elementary step CH3CH* → CH2CH* + H* at the Si/Ti-terminated (0001) surface of Ti5Si3; RPBE//rev-vdW-DF2 (remark: the program warned about an electronic state); activation energy from the adsorbed reactant 0.83 eV
reaction Co(Me-amd)2* → Co(Me-amd)* + Me-amd* on Si-terminated CoSi2(111) precovered with 8.1 H per nm², 1.49 nm² cell, Me-amd: N,N'-dimethylacetamidinate; rev-vdW-DF2 (remark: this method missed its lab check on clean surfaces' barriers; it may split as it lands; the layer has a lower arrangement that the search missed; the saddle has no imaginary mode on a rigid slab); activation energy from the adsorbed reactant 0.51 eV
reaction Ir(CH2CHCHCH2)(Cp)* → Ir(cyclo[CCHCHCHCH])(CH2CHCHCH2)* + H* on Ir(211); RPBE//rev-vdW-DF2; activation energy from the adsorbed reactant 0.35 eV; transition-state energy relative to the gas-phase reactant -1.49 eV
H loss from Si3H8* to form SiH3SiH2SiH2* and H* on the Si-terminated (111) facet of C54-type TiSi2 already bearing 5.9 I adatoms per nm², 1.36 nm² surface supercell; optB88-vdW//rev-vdW-DF2 (remark: the same calculation in rev-vdW-DF2 missed its lab check on clean surfaces' barriers; it may split as it lands; the layer has a lower arrangement that the search missed; the layer rearranges into a higher form than its reference, and a lower one may exist); activation energy from the adsorbed reactant 0.76 eV
F ligand detachment on Al-terminated Ni2Al3(10-11) (Al(CH3CH(CH2)CH3)F → Al(CH3CH(CH2)CH3) + F, all species adsorbed); r2SCAN+rVV10//rev-vdW-DF2 (remark: the same calculation in rev-vdW-DF2 missed its lab check); activation energy from the adsorbed reactant 0.54 eV
adsorbed HCN → adsorbed CH + adsorbed N on η2-CuAl(001) with Al/Cu termination, lattice axes labelled so that b < c < a; optB88-vdW//rev-vdW-DF2 (remark: the same calculation in rev-vdW-DF2 missed its lab check; the barrier may be too low, as DFT didn't follow the whole path); activation energy from the adsorbed reactant 1.75 eV; transition-state energy relative to the gas-phase reactant 0.25 eV
CHNC(CH3)NC* → CH3C(N)NC* + CH* on Al/Ru-terminated RuAl(110); rev-vdW-DF2 (remark: this method missed its lab check); activation energy from the adsorbed reactant 1.14 eV
O2* dissociation to 2 O* on Si-terminated tetragonal WSi2(112) in the presence of preadsorbed oxygen (12.9 atoms/nm²), 1.24 nm² surface supercell; rev-vdW-DF2 (remark: this method missed its lab check on clean surfaces' barriers; the surface itself rearranges; the layer rearranges into a higher form than its reference, and a lower one may exist; it may split as it lands; may include a further rebuilding of the surface); activation energy from the adsorbed reactant 0.40 eV
reaction Ru(EtCp)2* → Ru(cyclo[C(CHCH3)CHCHCHCH])(EtCp)* + H* on Ru(0001) precovered with 7.5 CO per nm², 1.59 nm² surface supercell; r2SCAN+rVV10//rev-vdW-DF2 (remark: the same calculation in rev-vdW-DF2 missed its lab check on clean surfaces' barriers); activation energy from the adsorbed reactant 0.46 eV; transition-state destabilisation relative to the clean surface, both energies referenced to the gas (positive = less stable) -0.30 eV
surface step H2* → 2 H* over Si-terminated NiSi2(111) carrying 9.5 Cl per nm², 1.15 nm² surface supercell; RPBE//rev-vdW-DF2 (remark: the surface itself rearranges; DFT didn't follow the whole path); activation energy from the adsorbed reactant 1.25 eV; reverse barrier height, E_b,rev, from products at infinite separation on the surface 1.17 eV; transition-state energy relative to the gas-phase reactant 1.25 eV; transition-state destabilisation relative to the clean surface, both energies referenced to the gas (positive = less stable) 0.33 eV
formation of Al(CH3CH(CH2)CH3)(Cp)* and CH3CH(CH2)CH3* from Al(CH3CH(CH2)CH3)2(Cp)* on CoAl(110) terminated by both Al and Co atoms; RPBE//rev-vdW-DF2 (remark: an adsorbate's ring lies on the surface, and has nearly left its metal); activation energy from the adsorbed reactant 0.37 eV
Si2H6* decomposition to SiH3SiH2* + H* over Co/Si-terminated CoSi(100) with 13.7 atoms/nm² of predeposited silicon, 1.17 nm² surface supercell; rev-vdW-DF2 (remark: this method missed its lab check on clean surfaces' barriers); activation energy from the adsorbed reactant 0.49 eV; reverse barrier height, E_b,rev, from products at infinite separation on the surface 1.55 eV; transition-state energy relative to the gas-phase reactant 0.08 eV
dissociation of SiF2* into SiF* and F* on the Si-terminated HfSi(210) surface (lattice parameters b < c < a); rev-vdW-DF2 (remark: this method missed its lab check); activation energy from the adsorbed reactant 0.27 eV; transition-state energy relative to the gas-phase reactant -1.63 eV
ZnI* → Zn* + I* on Mo(110); rev-vdW-DF2 (remark: this method missed its lab check; a bond is so stretched that an adsorbate may be little more than its pieces); activation energy from the adsorbed reactant 0.00 eV
reaction Al(N(CH3)2)(hfac)* → Al(hfac)* + N(CH3)2* on Al/Cu-terminated θ-CuAl2(101), hfac: hexafluoroacetylacetonate; optB88-vdW//rev-vdW-DF2 (remark: the same calculation in rev-vdW-DF2 missed its lab check); activation energy from the adsorbed reactant 1.06 eV
reaction SiF* → F* + Si* on Si-terminated ZrSi2(021) (axes c < a < b); r2SCAN+rVV10//rev-vdW-DF2 (remark: the same calculation in rev-vdW-DF2 missed its lab check); activation energy from the adsorbed reactant 1.29 eV
reaction SiH3N(CH3)2* → N(CH3)2* + SiH3* on Ni/Si-terminated NiSi(111) precovered with 3.5 N(CH3)2 per nm², 1.16 nm² surface supercell; optB88-vdW//rev-vdW-DF2 (remark: the same calculation in rev-vdW-DF2 missed its lab check on clean surfaces' barriers; an adsorbed state may be short-lived; the barrier may be far too high, as the path may not begin at the reactant's lowest pose; the layer rearranges into a higher form than its reference, and a lower one may exist; getting through the layer probably has a higher barrier); activation energy from the adsorbed reactant 1.00 eV
elementary step Rh(CH2CHCH2)(CO)2* → Rh(CH2CHCH)(CO)2* + H* on the I-precovered (7.6 per nm²) Si-terminated RhSi(011) surface of MnP type, axes b < a < c, 1.58 nm² surface supercell; optB88-vdW//rev-vdW-DF2 (remark: the same calculation in rev-vdW-DF2 missed its lab check on clean surfaces' barriers; an adsorbed state may be short-lived; the layer rearranges into a higher form than its reference, and a lower one may exist; only an estimate, as no saddle converged); activation energy from the adsorbed reactant 3.14 eV
the reaction HCOOH* → COOH* + H* on Rh(111) precovered with 3.0 PF3 per nm², 1.01 nm² cell; RPBE//rev-vdW-DF2; activation energy from the adsorbed reactant 0.58 eV; reverse barrier height, E_b,rev, from products at infinite separation on the surface 0.99 eV
the reaction Ni(EtCp)2* → Ni(cyclo[C(CHCH3)CHCHCHCH])(EtCp)* + H* on Al-terminated NiAl(100); optB88-vdW//rev-vdW-DF2 (remark: the same calculation in rev-vdW-DF2 missed its lab check); activation energy from the adsorbed reactant 0.88 eV; transition-state energy relative to the gas-phase reactant -1.52 eV
acetylacetonate deligation of adsorbed Al(acac)(CH3)2 to Al(CH3)2* + acac* on the Pt(111) surface, acac: acetylacetonate; RPBE//rev-vdW-DF2 (remark: a bond is so stretched that an adsorbate may be little more than its pieces; a reactant or product has no intact minimum; further bonds break past the saddle; the reactant is unbound in this method, so this means little); activation energy from the adsorbed reactant 0.43 eV
Al–Br scission step Al(CH3CH(CH2)CH3)2Br* → Al(CH3CH(CH2)CH3)2* + Br* on the Al-terminated D023 ZrAl3(110) slab; rev-vdW-DF2 (remark: this method missed its lab check; a lower path, on which other bonds change too, may exist); activation energy from the adsorbed reactant 0.18 eV; transition-state energy relative to the gas-phase reactant -1.56 eV
reaction Ti(N(CH3)2)2Cl2* → Ti(CH3NCH2)(N(CH3)2)Cl2* + H* on Al-terminated Al3Ti(110) precovered with 2.9 CH3CH(CH2)CH3 per nm², 1.4 nm² surface supercell; optB88-vdW//rev-vdW-DF2 (remark: the same calculation in rev-vdW-DF2 missed its lab check on clean surfaces' barriers; the layer rearranges into a higher form than its reference, and a lower one may exist; the search may have missed a lower arrangement of the layer); activation energy from the adsorbed reactant 1.62 eV; transition-state energy relative to the gas-phase reactant 0.36 eV; transition-state destabilisation relative to the clean surface, both energies referenced to the gas (positive = less stable) 0.92 eV
reaction SiH3N(CH3)2* → SiH2N(CH3)2* + H* on Si-terminated PtSi(011) (axes b < a < c) precovered with 15.8 Si per nm², 1.58 nm² surface supercell; rev-vdW-DF2 (remark: this method missed its lab check on clean surfaces' barriers; the surface itself rearranges; the search may have missed a lower arrangement of the layer); activation energy from the adsorbed reactant 0.74 eV; transition-state energy relative to the gas-phase reactant -0.28 eV